Calculated properties

Q: What does Stillinger-Weber (force field) give for Cd6 S2 Se1 Te3 (P3m1) (biaxially strained by -1.6% in the (101̄0) plane)?
A: The volume is 29.1 Å³/atom.

Task: estimate the PET-MAD-S 1.6 (machine-learned potential) result for Hf4 Se3 Te1 (Cc) (Cc configuration, 50% heteroatomic pairs).
Answer: volume 20.4 Å³/atom

Q: What does DFT-PBEsol give for Ge2 Mo1 Zr2 (P4/mbm) (biaxially strained by +1% in the (100) plane) (remark: doubtful: the k-mesh, or the interpolation on it, may be too coarse)?
A: The density of states within about 0.2 eV of the Fermi level is 0.295 states/eV per atom.

Q: What does PET-MAD-S 1.6 (machine-learned potential) give for In1 Mg2 Rh1 (Cmcm)?
A: The volume is 17.6 Å³/atom.

Task: estimate the DFT-PBEsol result for Dy2 Pt3 Re1 Si4 (P4̄m2).
Answer: net magnetic moment 0.95 μB/atom

Task: estimate the Hartree-Fock result for Ba3CdO4 (Amm2) (on the lattice of Ba3PbO4).
Answer: computed band gap 9.11 eV

Task: estimate the mBJ result for F1 H5 Rb2 Sn1 (I4mm) (+2.25% strain applied along the [100] axis).
Answer: median energy of the optical transitions 10.50 eV

Task: estimate the DFT (LDA) result for PdPbBr6 (R-3m) (remark: without LO-TO splitting).
Answer: highest zone-center phonon frequency 250 cm-1

Task: estimate the DFT-PBEsol result for Cd1 Cu2 Ge1 Te4 (Ama2).
Answer: formation energy -0.11 eV/atom

Q: What does DFT-PBEsol give for thallium hexachlorostannate (Fm3̄m) (biaxially strained by -0.75% in the (001) plane)?
A: The energy relative to the unstrained cell is 0.356 meV/atom and the mean in-plane stress, positive in tension is -0.213 GPa.

Task: estimate the SevenNet-l3i5+D3(BJ) (machine-learned potential) result for C1 I1 N1 (Pmmn) (remark: doubtful: it relaxed to a cell whose proportions differ from the given one's by over 8%).
Answer: lowest optical phonon at the zone centre (negative if imaginary) 33.89 cm⁻¹

Q: What does SevenNet-l3i5 (machine-learned potential) give for La3 Lu1 Mg4 (P4/mmm)?
A: The lowest optical phonon at the zone centre (negative if imaginary) is 39.65 cm⁻¹.